Relaxed structures from a DFT study of the reaction CH4* → CH3* + H* on Si-terminated NbSi2(10-12) precovered with 15.6 Si per nm²

They can include metastable forms and reference structures, such as a clean host or a free molecule. Learned potentials proposed many of the starting structures, and made any amorphous part.

A slab (Nb27Si84), relaxed in rev-vdW-DF2 with the first 45 atoms held:
111
Lattice="14.3393 0 0 -4.658 10.7008 0 0 0 27.5" pbc="T T F"
Si 10.837 1.617 6
Si 6.56 2.243 6.037
Si -0.275 5.184 6
Si 9.787 5.81 6.037
Si 2.952 8.751 6
Si -1.325 9.377 6.037
Si 13.782 0.504 6.487
Si 2.67 4.071 6.487
Si 5.897 7.638 6.487
Nb 8.364 0.541 6.881
Si 4.105 1.081 6.863
Nb 11.592 4.108 6.881
Si 7.332 4.648 6.863
Nb 0.479 7.674 6.881
Si 10.559 8.215 6.863
Nb 0.284 2.986 7.313
Nb 3.511 6.553 7.313
Nb 6.738 10.12 7.313
Nb 1.702 0.082 7.744
Nb 4.929 3.648 7.744
Nb 8.156 7.215 7.744
Si 9.119 3.031 7.763
Si -1.993 6.598 7.763
Si 1.234 10.165 7.763
Si 12.238 1.901 8.138
Si 1.126 5.468 8.138
Si 4.353 9.035 8.138
Si 6.803 2.023 8.588
Si 2.526 2.649 8.626
Si 10.03 5.59 8.588
Si 5.753 6.216 8.626
Si -1.082 9.157 8.588
Si 8.981 9.783 8.626
Si 9.748 0.911 9.076
Si -1.364 4.478 9.076
Si 1.863 8.045 9.076
Nb 4.331 0.947 9.47
Si 0.071 1.487 9.451
Nb 7.558 4.514 9.47
Si 3.298 5.054 9.451
Nb 10.785 8.081 9.47
Si 6.525 8.621 9.451
Nb 10.589 3.393 9.901
Nb -0.523 6.96 9.901
Nb 2.704 10.526 9.901
Nb 12.009 0.49 10.328
Si 5.091 3.442 10.293
Nb 0.882 4.062 10.318
Nb 4.103 7.639 10.348
Si -2.802 10.544 10.332
Si 8.34 7.025 10.358
Si 8.189 2.277 10.699
Si 11.461 5.842 10.733
Si 0.317 9.406 10.709
Si 2.692 2.382 11.134
Si 5.997 6.005 11.14
Si 12.843 3.036 11.173
Si 1.712 6.617 11.159
Si 9.239 9.535 11.187
Si 4.935 10.166 11.168
Si 5.788 1.294 11.602
Si 8.995 4.915 11.649
Si -2.158 8.383 11.68
Si 10.365 1.87 11.95
Nb 0.325 1.372 12.129
Nb 3.565 4.98 12.106
Si -0.721 5.465 12.121
Nb 6.759 8.501 12.077
Si 2.514 9.021 12.101
Nb 3.384 0.209 12.407
Nb 6.543 3.765 12.429
Nb 9.779 7.367 12.637
Si 12.194 0.278 12.904
Si 1.143 3.958 12.901
Nb 11.209 4.369 12.91
Nb 7.98 0.898 13.036
Si 4.23 2.636 12.977
Si 4.379 7.369 12.977
Nb 0.056 8.03 12.963
Si 7.369 6.189 13.308
Si -3.56 9.827 13.293
Si 8.768 3.383 13.594
Si 1.06 10.374 13.571
Si -0.986 3.095 13.716
Si 2.07 6.52 13.723
Si 5.233 10.047 13.671
Si -2.149 6.709 13.778
Si 8.297 8.927 14.227
Si 10.57 1.626 14.416
Si 5.446 4.823 14.54
Si 13.917 0.464 14.71
Si 1.5 2.427 14.809
Si 6.23 2.402 14.794
Si 3.053 4.338 14.759
Si 6.063 8.212 14.846
Si -1.428 9.903 14.874
Si 3.865 1.518 15.023
Si 8.943 6.337 15.229
Si 3.603 7.92 15.242
Si 2.817 10.164 15.429
Si 9.777 4.149 15.549
Si 12.128 4.277 15.486
Si 0.327 6.909 15.468
Si 10.812 7.697 15.505
Si 0.617 9.201 15.733
Si 8.288 1.713 15.922
Si 6.683 6.3 16.065
Si -0.59 2.429 16.153
Si -3.41 9.956 16.186
Si 2.436 6.088 16.295
Si -1.742 6.345 16.508
